First-principles data

| compound | system | functional | remark | result |
|---|---|---|---|---|
| elementary step CH₂CH* → CH₂* + CH* on the Al-terminated D0₂₃-ZrAl₃(110) slab | - | rev-vdW-DF2 | this method missed its lab check | forward activation barrier from the adsorbed reactant 1.17 eV |
| CH₃CH₂OH* → CH₂CH₂OH* + H* on Mo(110) precovered with 10.7 CO/nm² | slab cell with a surface area of 1.12 nm² | rev-vdW-DF2 | this method missed its lab check on clean surfaces' barriers; the barrier may be too high, as the path starts above the reactants' lowest state | forward activation barrier from the adsorbed reactant 1.14 eV; ETS − E(separately adsorbed products) 0.94 eV; transition-state energy referenced to the vapor-phase reactant 0.65 eV; TS energy shift, covered minus clean surface, gas-referenced 0.94 eV |